Simulation summary

Crystal, System, Functional, Remark, log10 of the upper limit to the high-pressure-limit rate constant (s⁻¹) at 200 °C, log10 of the upper limit to the high-pressure-limit rate constant (s⁻¹) at 300 °C, log10 of the upper limit to the high-pressure-limit rate constant (s⁻¹) at 400 °C
the gas-phase reaction GeH2F2 → GeHF2 + H, -, a collision-limit estimate on r²SCAN-D4//PBE0-D3(BJ), not checked against measurements, -19.8, -13.4, -8.8
gas-phase reaction W(O)H4 → W(O)H3 + H, -, a collision-limit estimate on r²SCAN-D4//PBE0-D3(BJ), not checked against measurements, -12.6, -7.4, -3.7
the gas-phase reaction AlMe3(OMe2) → AlMe3 + Me2O, -, a collision-limit estimate on r²SCAN-D4//PBE0-D3(BJ), not checked against measurements, 9.1, 10.6, 11.6
gas-phase reaction Ga(SMe)3 → Ga(SMe)2 + SMe, -, a collision-limit estimate on ωB97M-V//PBE0-D3(BJ), not checked against measurements, -16.2, -10.0, -5.6
gas-phase reaction As(iBu)Cl2 → AsCl2 + iBu, -, a collision-limit estimate on ωB97M-V//PBE0-D3(BJ), not checked against measurements, -8.4, -3.4, 0.1
the gas-phase reaction Ti(NMe2)3(OMe) → Ti(NMe2)2(OMe) + NMe2, -, a collision-limit estimate on CCSD(T)//PBE0-D3(BJ), not checked against measurements, -17.4, -10.8, -6.3
gas-phase reaction TiF → Ti + F, -, a collision-limit estimate on ωB97M(2)//PBE0-D3(BJ), not checked against measurements; a ground state's spin is unsure, -46.2, -35.4, -27.9
gas-phase reaction BFCl2 → BCl2 + F, -, a collision-limit estimate on r²SCAN-D4//PBE0-D3(BJ), not checked against measurements, -56.7, -43.8, -34.7
the gas-phase reaction Ta(OtBu)5 → Ta(OtBu)4 + OtBu, -, a collision-limit estimate on PBE0-D3(BJ), not checked against measurements, -21.9, -14.2, -8.8
gas-phase reaction YI → Y + I, -, a collision-limit estimate on ωB97M-V//PBE0-D3(BJ), not checked against measurements, -23.0, -16.4, -11.8
gas-phase reaction Sn(NH2)2(NMe2)2 → Sn(NH2)2(NMe2) + NMe2, -, a collision-limit estimate on CCSD(T)//PBE0-D3(BJ), not checked against measurements, -7.5, -2.6, 0.8
the gas-phase reaction Cu(acac)(thf) → Cu(acac) + THF, "acac: acetylacetonato, thf: tetrahydrofuran", a collision-limit estimate on ωB97M-V//PBE0-D3(BJ), not checked against measurements, 9.0, 10.6, 11.7